Formula  Symmetry  Case  Theory  Remark  Result
(100) monoclinic LiBaGaP2 surface  C2/m  d_slab = 10.8 Å  PET-OMat-S (machine-learned potential)  -  surface energy 0.8 J/m²
orthorhombic IrPdGe2  Pmn21  -  optB88-vdW  -  density of states within about 0.2 eV of the Fermi level 0.187 states/eV per atom
SrMgSe2  R-3m  (10-10) surface, 9.5 Å film  PBEsol  doubtful: the cells may differ in a second way, such as a distortion that only some of them made, so their differences needn't come from the stated change  theoretical band gap 0.9 eV
hexagonal SrZn2  P63/mmc  -  BEEF-vdW  -  density of states within about 0.4 eV of the Fermi level 0.541 states/eV per atom
Sc2Se  P-3m1  neutral Sc vacancy, 27-atom cell  HSE06  -  density of states within about 0.4 eV of the Fermi level 0.707 states/eV per atom
tetragonal Nb8Sn  I4/mmm  -  MACE-MPA-0 (machine-learned potential)  -  elastic constant C44 28.19 GPa; Poisson's ratio (Hill average) 0.401; longitudinal speed of sound in a polycrystal 5.021 km/s; transverse speed of sound in a polycrystal 2.042 km/s; elastic Debye temperature 259.5 K
TaTi5O12  C2/m  -  r2SCAN  -  density of states within about 0.4 eV of the Fermi level 0.476 states/eV per atom
tetragonal Mg2Au4AgZn  P4/mmm  neutral Au_{Ag}, 32-atom simulation cell  HSE06  -  density of states within about 0.4 eV of the Fermi level 0.238 states/eV per atom
cubic TaCo4Ag  F-43m  neutral V_{Ta}, 24-atom simulation cell  PBEsol  -  density of states within about 0.4 eV of the Fermi level 1.311 states/eV per atom; spin polarisation near the Fermi level -56.31 %; net spin moment of the cell 18.5 μB; largest spin moment on one atom 1.329 μB
orthorhombic K2HgTe2  Ibam  Sb_{Te}, 1-in-12 replacement  optPBE-vdW  doubtful: it includes the strain energy of another functional's geometry  substitution energy 1.5 eV
FrMnBr3  P63/mmc  (10-10) surface, 13.2 Å film  HSE12s  not the ground state  magnetic moment 1.0 μB per atom
TaNbAu  Ima2  -  r2SCAN  -  density 14.27 g/cm³; mean distance to the nearest neighbour 2.674 Å; lattice constant a 5.176 Å; lattice constant b 6.508 Å; lattice constant c 6.506 Å; mean distance from Nb to its 5 nearest neighbours 2.788 Å